Task: estimate the DFT (PBEsol) result for CaHgGa$_{6}$ (P4/mmm) (at p = 5 GPa).
Answer: V/N 19.0 Å³/atom

Task: estimate the DFT (PBEsol) result for V$_{2}$FeGaN (P4/mmm) (remark: doubtful: the cell is unstable against strain in DFT).
Answer: bulk modulus K 223 GPa

Task: estimate the PET-OMat-S (machine-learned potential) result for TiTa$_{2}$NiSi$_{4}$ (Pmm2).
Answer: Voigt–Reuss–Hill shear modulus 55.97 GPa, polycrystalline Young's modulus (Hill) 150.3 GPa, ν (Hill average) 0.343, longitudinal acoustic velocity (polycrystalline average) 5.361 km/s, transverse sound velocity v$_{t}$ of the polycrystalline aggregate 2.621 km/s and θ$_{D}$ from the mean sound velocity 357.0 K

Q: What does r2SCAN+D3(BJ) give for C$_{6}$H$_{16}$O$_{14}$ (P$\bar{1}$) (at p = 4 GPa)?
A: The direction-averaged hole mass m$_{h}$ (harmonic mean) is 1.852 m_e.

Task: estimate the SevenNet-0 (machine-learned potential) result for MnAu$_{5}$Ag$_{2}$ (I4/mmm) (remark: without LO-TO splitting).
Answer: highest-frequency Γ mode without LO–TO splitting 135 cm⁻¹

Q: What does r2SCAN+rVV10 give for In4Sn4SbP3 (P-43m) (remark: doubtful)?
A: The density of electronic states g(E) within roughly 0.4 eV on either side of the Fermi level is 0.367 states/eV per atom.

Task: estimate the DFT (r2SCAN) result for Cr$_{3}$IrN (Pm$\bar{3}$m).
Answer: density of electronic states g(E) within roughly 0.2 eV on either side of the Fermi level 0.917 states/eV per atom, spin polarisation near the Fermi level 61.16 % and maximum local spin moment 1.920 Bohr magnetons

Task: estimate the PET-OMat-S (machine-learned potential) result for MnAlSi (P4/nmm).
Answer: wavenumber of the lowest-lying optical phonon at the Brillouin zone centre (negative if imaginary) 185.0 cm⁻¹

Q: What does DFT (r2SCAN) give for Pb$_{3}$STe$_{2}$ (Immm) (biaxial ε$_{∥}$ = +3%, (010) plane) (remark: doubtful)?
A: The electron band mass is 0.17 m_e.

Q: What does vdW-DF2 give for CaPdSnGe (R3m)?
A: The formation energy per atom is -0.45 eV atom⁻¹.

Q: What does DFT (PBEsol) give for B$_{3}$N$_{2}$As (P3m1)?
A: The V/N is 8.1 Å³/atom.

Q: What does hybrid DFT (HSE06) give for BaSr$_{2}$Ca$_{3}$ (P4/mmm) (biaxial ε$_{∥}$ = -2%, (100) plane)?
A: The V/N is 52.1 Å³/atom.

Task: estimate the DFT (PBEsol) result for Pb$_{2}$ZnSSe$_{2}$ (I4mm).
Answer: formation energy per atom -0.44 eV atom⁻¹

Q: What does DFT (r2SCAN) give for Nb$_{3}$GeO$_{6}$ (P6$_{3}$22)?
A: The formation energy per atom is -2.29 eV atom⁻¹.

Q: What does DFT (PBEsol) give for V$_{5}$RhCd$_{2}$ (P$\bar{4}$m2) (at the lattice parameters of V$_{5}$RhGa$_{2}$)?
A: The density of electronic states g(E) within roughly 0.2 eV on either side of the Fermi level is 1.170 states/eV per atom.

Q: What does HSE03 give for stannite Cu2ZnGeS4 (I-42m)?
A: The theoretical direct band gap is 1.547 eV.
Experimentally, it has a band gap of 2.25 eV (stannite, 300 K, direct).